Formula, Symmetry, System, Functional, Remark, Result, experimental value
TiRh2Al, I4/mmm, -, HSE06 hybrid DFT, -, density of states within about 0.4 eV of the Fermi level 0.241 states/eV per atom, -
Ge3Si, Pmc21, "(010) surface, 13.7 Å film, hydrogen-capped", HSE06 hybrid DFT, -, ionization potential 4.58 eV, -
α-cristobalite GeO2, -, -, mTASK, -, theoretical band gap 5.87 eV, "GeO2 (rutile, P42/mnm): optical gap 5.35 eV (direct-allowed transition)"
3C-SiC, F-43m, "Pt substituting for Si, 1 in 16", GGA-PBEsol, -, substitution energy 4.89 eV, -
tetragonal Be2Zn3SSe4(100), "I-4m2, #119", 5.7 Å thick, HISS, -, electron affinity 3.58 eV, -
tetragonal Ce2Pt2In, "P4/mbm, #127", -, PET-OMat-S (machine-learned potential), -, formation energy -1.02 eV/atom, -
Ir2CoNi, -, "(100) film, about 7 Å thick, with Pt for the outermost Co", HSE06 hybrid DFT, -, theoretical band gap 0.00 eV, -
Ca4IrO6, R-3c, "Cd substituting for Ir, 1 in 4", r2SCAN+rVV10, -, substitution energy 0.77 eV, -
rhombohedral Ag4Mn3Te8, "R-3m, #166", "Bi_{Mn}, 1 in every 6 substituted", r2SCAN meta-GGA, -, substitution energy 1.01 eV, -
Hf2PtGa2, C2/m, -, r2SCAN meta-GGA, -, volume 17.9 Å³/atom, -
hexagonal MgNi, "P6_3/mmc, #194", "V_{Ni}×, 36-atom simulation cell", TASK, -, density of states within about 0.4 eV of the Fermi level 0.629 states/eV per atom, -
CoNiSi, Pnma, -, optB86b-vdW, doubtful: it includes the strain energy of another functional's geometry, formation energy -0.49 eV/atom, -
tetragonal Fe7Si(100), "I4/mmm, #139", 3.9 Å thick, DFT-LDA, -, density of states within about 0.2 eV of the Fermi level 1.185 states/eV per atom; spin polarisation near the Fermi level -31.69 %; largest spin moment on one atom 2.435 μB, -
cubic RaTe, "Fm-3m, #225", -, r2SCAN+rVV10, -, volume 46.9 Å³/atom, -
rhombohedral ordered K2.5Li0.5Sb(10-10), "R-3m, #166", 8.6 Å thick, r2SCAN+D3(BJ), -, surface energy 0.46 J/m2, -
tetragonal Ag4Si(001), "P-42_1c, #114", 8.6 Å thick, DFT-LDA, -, density of states within about 0.2 eV of the Fermi level 0.364 states/eV per atom, -
L21 ZrNi2Ga(110), -, 6.4 Å thick, GGA-PBEsol, doubtful, density of states within about 0.2 eV of the Fermi level 0.547 states/eV per atom, -
monoclinic ordered MgIn0.5Al1.5O4, "C2/m, #12", "Si_{Al} (4-fold site), 1 in every 6 substituted", GGA-PBEsol, -, theoretical widest gap near the Fermi level 2.954 eV; theoretical gap between filled and empty levels 0.000 eV, -
InSb2O4Br, P4/mmm, "Cl substituting for Br, 1 in 4", HSE12s, -, theoretical widest gap near the Fermi level 1.898 eV; theoretical gap between filled and empty levels 1.898 eV, -
hexagonal La3Rh2In3, "P-62m, #189", -, GGA-PBEsol, -, density of states within about 0.2 eV of the Fermi level 0.723 states/eV per atom; shear modulus (Hill average) 26.25 GPa; Young's modulus (Hill average) 70.50 GPa; elastic constant C11 106.3 GPa; elastic constant C12 59.04 GPa; elastic constant C13 62.80 GPa, -
trigonal PbZnTe2, "P3m1, #156", -, TASK, -, hole mass (harmonic mean over directions) 0.380 m_e, -
tetragonal ZnGa2Se2S2, "P-42m, #111", -, GGA-PBEsol, -, lattice constant a 5.297 Å; lattice constant c 10.86 Å; density 4.653 g/cm³; mean distance to the nearest neighbour 2.357 Å; mean distance from Ga to its 4 nearest neighbours 2.361 Å, -
tetragonal ordered Zr0.625Ti0.375N, "P4/mmm, #123", "P_{N} (site 2 of 5), doped with 12.5% phosphorus", r2SCAN meta-GGA, -, density of states within about 0.4 eV of the Fermi level 0.414 states/eV per atom, -
corundum-type In2O3, R-3c, "Cu substituting for In, 25% Cu", PBEsol+SOC, -, theoretical gap between filled and empty levels 0.237 eV, -
MgIn2SnO6, R3, -, DFT-LDA, -, formation energy -2.14 eV/atom, -
monoclinic ordered W0.4Mo0.6S1.8Se0.2, "Cm, #8", -, PET-OMat-S+D3(BJ) (machine-learned potential), -, lowest optical phonon at the zone centre (negative if imaginary) 57.53 cm⁻¹, -
Al2SnI4Br2, P1, -, rev-vdW-DF2, -, formation energy -0.94 eV/atom, -
hexagonal CeGa2, "P6/mmm, #191", -, HSE06 hybrid DFT, -, density of states within about 0.2 eV of the Fermi level 0.400 states/eV per atom; spin polarisation near the Fermi level 0.51 %; largest spin moment on one atom 0.972 μB, -
cubic Co6BSn2(111), "Fm-3m, #225", 8.6 Å thick, r2SCAN+rVV10, -, largest spin moment on one atom 1.627 μB, -
cubic CrGa4, "Im-3m, #229", "Cr_{Ga}×, 25-atom simulation cell", r2SCAN meta-GGA, doubtful, density of states within about 0.4 eV of the Fermi level 0.268 states/eV per atom; spin polarisation near the Fermi level 32.42 %; net spin moment of the cell 3.054 μB; largest spin moment on one atom 3.427 μB, -
monoclinic V5Mo7, "C2/m, #12", -, AM05, -, theoretical band gap 0.00 eV, -
monoclinic Mg8In3(100), "C2/m, #12", 14.4 Å thick, DFT-LDA, -, theoretical band gap 0.00 eV, -